methylated amorphous SiO2 (a model of SiOCH), with 2.8 Si-CH3 and 1.4 OH per nm², SiH3Cl adsorbed, 1.45 nm² cell | optB88-vdW//r2SCAN+rVV10 (remark: not checked against measurements; one patch of a glass that a learned potential made; the slab may have a lower form) | molecular adsorption energy (negative if bound): -0.58 eV
the reaction cyclo[C(CH2CH3)(SiH3)CHCHCHCH]* → cyclo[C(CH2CH3)(SiH2)CHCHCHCH]* + H* on Si-terminated CoSi2(111) | rev-vdW-DF2 (remark: this method missed its lab check) | forward barrier E<sub>a</sub>,fwd, referenced to the adsorbed reactant: 0.38 eV | E<sub>TS</sub> − E(gas-phase reactant): -0.21 eV
SiO2 on Si(001), Si dangling bond (backed by three Si, a model of the Pb1 centre) with added O near the interface, 0.7 Å into the Si from interface 2 | HISS (remark: one site in one model; shallow levels aren't counted; a lower structure may be missing; the passivant also bonds to other atoms; the defect moves or rebonds away from this site; a nearby site is lower) | stable defect charge at E<sub>F</sub> − E<sub>V</sub> = 0, with E<sub>V</sub> that of Si: 1 e | q at E<sub>F</sub> = E<sub>CBM</sub> of Si: 0.00 e
germanium (space group Fd-3m) substitutionally doped with arsenic to 8.1×10²⁰ atoms/cm³ (1.85 atomic percent), periodic array of neutral dopants, at the undoped r2SCAN lattice, no spin-orbit coupling, conduction band edge taken at L | HSE06 on r2SCAN geometries (remark: not checked against measurements; the Fermi level is uncertain; the sampled k-points may miss some valleys) | penetration of the Fermi level into the conduction band: 0.471 eV
TiBr<sub>4</sub>/NiSi(010), clean surface, Pnma setting (b shortest), coverage 0.89 per nm², reacted: split into TiBr3 (on Ni and Si) and Br (on Si), 1 Br-Ti bond opened | r2SCAN+rVV10 (remark: not checked against measurements; the thin slab distorts; the surface is metastable, as it has a lower form; other products may be lower) | E<sub>ads</sub> for reactive adsorption from the gas phase (negative if exothermic): -2.61 eV
gas-phase reaction In(NH2)(NMe2)2 → In(NMe2)2 + NH2 | ωB97M(2)//PBE0-D3(BJ) (remark: not checked against measurements) | BDE at 298 K: 299.5 kJ/mol
C [Fd-3m], Mg on C's site, charge +1, 3 unpaired electrons | DFT (PBEsol) (remark: from a small supercell, whose images affect the defect strongly) | on-site force constant of Mg along the softest direction: 22.6 eV/Å² | intermediate principal on-site spring constant k<sub>mid</sub> of magnesium: 24.0 eV/Å² | on-site force constant of Mg along the stiffest direction: 24.0 eV/Å²
fcc Ir [Fm-3m], Cu on Ir's site next to a vacancy of Ir, in the lowest form on its migration path | DFT (r2SCAN) (remark: a rival form or path lies close; the same calculation in PBEsol missed its lab check) | relaxation volume ΔV<sub>rel</sub>: -6.9 Å^3
W at the Σ5 (210)[001] symmetric tilt grain boundary in fcc Cu, 1.17 solute atoms per nm² | DFT (PBEsol) (remark: the same calculation in r2SCAN missed its lab check) | solute segregation energy from its most stable site in bulk Cu to the most favourable segregation site (negative for exothermic segregation): -0.34 eV
hydroxylated monoclinic ZrO2(-111), with 4.5 bridging OH per nm², carrying the product of O-H* + Ru(tmm)(CO)3 → O-Ru(CO)3(tmm·H)*, reaction Ru(CO)3(tmm·H)* + H2 → RuH(CO)3* + tmm·H2, 1.33 nm² cell | r2SCAN+rVV10 (remark: not checked against measurements) | E<sub>TS</sub> − E<sub>IS</sub>, with the adsorbed state as initial state (IS): 1.24 eV | transition-state level, with the zero of energy at the separated reactants: 1.07 eV | ΔE, separated reactants → adsorbed products: -0.60 eV | ΔE<sub>rxn</sub> (separated reactants → separated products): 0.60 eV | annealed-surface reaction energy, separated reactants to separated products: -0.66 eV | by-product desorption energy: 1.20 eV
a free-standing (010) film of 6 cation layers cut from polar orthorhombic (Pca21) Hf0.5Zr0.5O2, polar axis c, Hf and Zr in alternate planes, at +1.5% biaxial strain, bare | HSE06 on r2SCAN+rVV10 geometries (remark: not checked against measurements) | energy of the corresponding bulk at the same strain with respect to unstrained monoclinic (P21/c) bulk: 84.8 meV per cation
hydroxylated (-111) surface of monoclinic HfO<sub>2</sub> with 2.3 terminal and 2.3 bridging OH groups per nm², surface Hf atom (bonded to 7 O; 1.8 Å below the adsorbate-free surface's top heavy atom) beside reacted HBr (split into Br (on Hf) and H (on O)), coverage 0.76 per nm² | HSE06 ΔSCF on r2SCAN+rVV10 geometries (remark: its lab check passed, but had no case like this; other products may be lower; less sure for a transition metal in a compound) | Hf 4f7/2 binding energy shift relative to the substrate peak: 0.17 eV